First-principles data

melt-quenched amorphous silicon-carbon-oxygen-hydrogen (8 at.% Si, 35 at.% C, 7 at.% O and 50 at.% H, ρ = 1.895 g/cm³) by r²SCAN (remark: a learned potential made the glass) -> static dielectric constant 4.43
melt-quenched amorphous arsenic-antimony-tellurium-sulfur (15 at.% As, 30 at.% Sb, 31 at.% Te and 24 at.% S) by r²SCAN (remark: a learned potential made the glass) -> static dielectric constant 32.2
melt-quenched amorphous Si-B-Al-O (cation ratio Si:B:Al = 63:23:14) by r²SCAN (remark: a learned potential made the glass) -> static dielectric constant 4.19
melt-quenched amorphous Si26.7Ca11.7Al3.3O35N23.3 by r²SCAN (remark: a learned potential made the glass) -> static dielectric constant 9.39
melt-quenched amorphous Zn-Ge-W-O (cation ratio Zn:Ge:W = 51:30:19) by r²SCAN (remark: a learned potential made the glass) -> static dielectric constant 11.2
melt-quenched amorphous PSe9 by r²SCAN (remark: a learned potential made the glass) -> static dielectric constant 9.95
melt-quenched amorphous Ge2Sb3Se5 by r²SCAN (remark: a learned potential made the glass) -> static dielectric constant 21.5
amorphous As27Sb20Se53 by r²SCAN (remark: a learned potential made the glass) -> static dielectric constant 18.0
amorphous Zn53Ge30W17 oxide by r²SCAN (remark: a learned potential made the glass) -> static dielectric constant 11.1
melt-quenched amorphous tin-germanium-selenium (9 at.% Sn, 36 at.% Ge and 55 at.% Se) by r²SCAN (remark: a learned potential made the glass) -> static dielectric constant 19.9
amorphous Si55Al45 oxynitride with 48% N by r²SCAN (remark: a learned potential made the glass) -> static dielectric constant 8.08
amorphous Ti47La33Hf20 oxide by r²SCAN (remark: a learned potential made the glass) -> static dielectric constant 23.9
melt-quenched amorphous La-Zr-Ti-Hf-O (cation ratio La:Zr:Ti:Hf = 39:32:18:11) by r²SCAN (remark: a learned potential made the glass) -> static dielectric constant 23.9
melt-quenched amorphous Si19.8Al13.1Y6.7O42.2N18.1 by r²SCAN (remark: a learned potential made the glass) -> static dielectric constant 9.10
melt-quenched amorphous germanium-tellurium-selenium (25 at.% Ge, 37 at.% Te and 38 at.% Se) by r²SCAN (remark: a learned potential made the glass) -> static dielectric constant 14.2
melt-quenched amorphous B-Al-Si-O (cation ratio B:Al:Si = 43:33:24) by r²SCAN (remark: a learned potential made the glass) -> static dielectric constant 5.01
amorphous Si38Al37Zr25 oxynitride with 50% N by r²SCAN (remark: a learned potential made the glass) -> static dielectric constant 12.3
melt-quenched amorphous germanium-sulfur (37 at.% Ge and 63 at.% S) by r²SCAN (remark: a learned potential made the glass) -> static dielectric constant 8.03
melt-quenched amorphous germanium-arsenic-tellurium-selenium (29 at.% Ge, 5 at.% As, 40 at.% Te and 26 at.% Se) by r²SCAN (remark: a learned potential made the glass) -> static dielectric constant 17.7
melt-quenched amorphous Nb-Zr-Hf-O (cation ratio Nb:Zr:Hf = 50:45:5) by r²SCAN (remark: a learned potential made the glass) -> static dielectric constant 23.3
melt-quenched amorphous La-Zr-O (cation ratio La:Zr = 60:40) by r²SCAN (remark: a learned potential made the glass) -> static dielectric constant 25.5
melt-quenched amorphous IGTO (Sn:In:Ga = 65:25:10) by r²SCAN (remark: a learned potential made the glass) -> static dielectric constant 14.8
melt-quenched amorphous Si29.6Al11O26.7N32.7 by r²SCAN (remark: a learned potential made the glass) -> static dielectric constant 7.77
amorphous Si46Al21Li21B12 oxide by r²SCAN (remark: a learned potential made the glass) -> static dielectric constant 5.39